CHf₆Sb (R3̄, no. 148) by MACE-MPA-0 (machine-learned potential) → G_VRH 55.77 GPa, VRH-averaged elastic modulus E 145.8 GPa, single-crystal elastic constant C11 208.9 GPa, single-crystal elastic constant C12 89.04 GPa, single-crystal elastic constant C13 78.76 GPa, single-crystal elastic constant C33 224.8 GPa
Cs₂Te₅ (C2/m, no. 12) by GGA-PBEsol → G_VRH 9.02 GPa, VRH-averaged elastic modulus E 23.33 GPa, Poisson's ratio (Voigt–Reuss–Hill average) 0.293, isotropic aggregate VP 2.398 km/s, transverse elastic wave velocity in the polycrystal 1.298 km/s
B11 AgTi (P4/nmm, no. 129) by PET-MAD-S 1.6 (machine-learned potential) → G_VRH 37.78 GPa, VRH-averaged elastic modulus E 101.6 GPa, single-crystal elastic constant C11 173.2 GPa, single-crystal elastic constant C12 52.68 GPa, single-crystal elastic constant C13 102.1 GPa, single-crystal elastic constant C33 121.5 GPa
9R perovskite barium metasilicate by SevenNet-0 (machine-learned potential) → G_VRH 69.20 GPa, VRH-averaged elastic modulus E 174.9 GPa, single-crystal elastic constant C11 210.3 GPa, single-crystal elastic constant C12 90.33 GPa, single-crystal elastic constant C13 42.04 GPa, single-crystal elastic constant C33 352.8 GPa
CsCuSe (P6₃/mmc, no. 194) by PET-OMAD-S (machine-learned potential) → G_VRH 26.30 GPa, VRH-averaged elastic modulus E 64.67 GPa, single-crystal elastic constant C11 89.62 GPa, single-crystal elastic constant C12 27.69 GPa, single-crystal elastic constant C13 17.54 GPa, single-crystal elastic constant C33 61.90 GPa
Ca₅Pt₂Sn (I4/mcm, no. 140) by SevenNet-l3i5 (machine-learned potential) → G_VRH 16.17 GPa, VRH-averaged elastic modulus E 42.81 GPa, single-crystal elastic constant C11 60.82 GPa, single-crystal elastic constant C12 34.77 GPa, single-crystal elastic constant C13 31.80 GPa, single-crystal elastic constant C33 48.75 GPa
Ga6PAs5 (C2) by GFN1-xTB (tight binding) → G_VRH 29.76 GPa, VRH-averaged elastic modulus E 76.28 GPa, Poisson's ratio (Voigt–Reuss–Hill average) 0.281, calculated Vickers hardness (empirical relation) 4.494 GPa, isotropic aggregate VP 4.515 km/s, transverse elastic wave velocity in the polycrystal 2.490 km/s
1T-hafnium(IV) sulfide by optB88-vdW → G_VRH 27.25 GPa, VRH-averaged elastic modulus E 66.91 GPa, single-crystal elastic constant C11 147.7 GPa, single-crystal elastic constant C12 28.46 GPa, single-crystal elastic constant C13 10.75 GPa